| compound | symmetry | case | measured | theory | remark | result |
|---|---|---|---|---|---|---|
| zinc-blende hafnium monocarbide(110) surface | - | thickness t = 3.5 Å | - | PBE | - | CBM depth below vacuum 3.11 eV |
| metallic rhodium(111) surface | Fm-3m, no. 225 | thickness t = 4.4 Å | - | PBE | - | near-Fermi-level density of states (DOS, window half-width ≈ 0.2 eV) 1.862 states/eV per atom |
| W2CrMoO12 | Pmm2 | - | - | PBEsol | doubtful: the cell and its end members may not have kept one structure | excess enthalpy over a mechanical mixture of Pmma WMoO6 and Pmma WCrO6 12.73 meV per atom |
| Sr2CaF6(11-20) surface | P-3m1, no. 164 | thickness t = 7.9 Å | - | HSE06 | - | calculated minimum direct band gap 7.214 eV |
| NaSnSb | P6_3mc, no. 186 | substitutional Si on the Sb site, 1 in every 8 substituted | - | PBEsol | doubtful | substitution energy 0.74 eV |
| tetragonal SrTiO3 | I4/mcm | (100) surface, 5.5 Å film | SrTiO3 (perovskite, Pm-3m): electron affinity = 4.1 eV | rev-vdW-DF2 | - | CBM depth below vacuum 2.63 eV |
| aluminium oxide(11-20) surface | R-3, no. 148 | thickness t = 7.2 Å | Al2O3 (phase not stated): mean surface energy = 0.905 J/m² (face) | MACE-MPA-0 (machine-learned potential) | - | specific surface energy 1.59 J/m^2 |
| copper(II) oxide(101) surface | P4_2/mmc, no. 131 | thickness t = 5.0 Å | CuO (C2/c): work function = 5.34 eV (photoelectric threshold of semiconductor, surface possibly not fully clean) | PBE+D3(BJ) | - | work function φ 5.66 eV |
| In3GaAs4 | P-43m | neutral In vacancy, 32-atom cell | - | PBE | - | average outward displacement of the defect's nearest neighbors -0.318 Å; maximum atomic displacement in the host lattice 0.338 Å |
| B2 FeRh | Pm-3m | - | ordered moment = 3.2 μB (CsCl type, for Fe, ferromagnetic phase, neutron diffraction) | LDA | - | maximum site-projected spin moment 3.043 μ_B |
| rock-salt tin(II) selenide | Fm-3m, no. 225 | - | SnSe (SOL-B): formation enthalpy = -22.6 kcal/mol, or -0.49 eV/atom (298 K) | LDA | - | formation energy -0.39 eV atom⁻¹ |
| Sc4InAlBN7 | Cm, no. 8 | - | - | PET-OMAD-S (machine-learned potential) | - | formation energy -1.21 eV atom⁻¹ |
| wurtzite indium(III) arsenide(11-20) surface | - | thickness t = 8.7 Å | InAs (cubic, F-43m): electron affinity = 4.9 eV | LDA | - | CBM depth below vacuum 4.27 eV |
| CaC2-type gadolinium dicarbide(110) surface | - | thickness t = 10.4 Å | - | r2SCAN+rVV10 | not the ground state | work function φ 2.58 eV |
| ordered W0.5Mo0.5N(11-20) surface | P3m1, no. 156 | thickness t = 5.9 Å | - | PBE | - | ionisation energy 4.14 eV |
| Ga3As2Sb | P3m1, no. 156 | neutral As-on-Sb antisite (site 2 of 2), 36-atom supercell | - | PBE | - | average outward displacement of the defect's nearest neighbors -0.130 Å; maximum atomic displacement in the host lattice 0.133 Å |
| YScTa2O8 | P2, no. 3 | - | - | PBE | - | volume 12.4 Å^3/atom |
| In | Im-3m | (001) surface, 5.6 Å film | In (I4/mmm): work function = 4.1 eV (approximate) | r2SCAN+D4 | - | work function φ 4.25 eV |
| Pd | Fm-3m | (111) surface, 20.5 Å film | Pd (fcc, Fm-3m): mean surface energy = 2.1 J/m² | PBEsol | doubtful: it includes the strain energy of another functional's geometry | specific surface energy 1.66 J/m^2 |
| ordered Sc0.75Al0.25N | Pm-3m, no. 221 | - | - | PET-MAD-S 1.6 (machine-learned potential) | - | Debye temperature derived from elastic moduli 951.4 K |
| fluorite-type cobalt disilicide | Fm-3m, no. 225 | neutral N interstitial, 48-atom supercell, referenced to the pure elements | - | PBEsol | - | defect formation energy 1.77 eV |
| C11b NbSi2 | I4/mmm | (001) surface, 8.2 Å film | NbSi2 (P6222): work function = 4.34 eV | LDA | - | work function φ 4.32 eV |
| SnPtSe2S2 | - | two-dimensional crystal | - | rev-vdW-DF2 | - | CBM depth below vacuum 4.90 eV |
| beryllium(11-20) surface | P6_3/mmc, no. 194 | thickness t = 13.6 Å | Be (hcp, P63/mmc): mean surface energy = 1 J/m² | r²SCAN | doubtful: it includes the strain energy of another functional's geometry | specific surface energy 2.16 J/m^2 |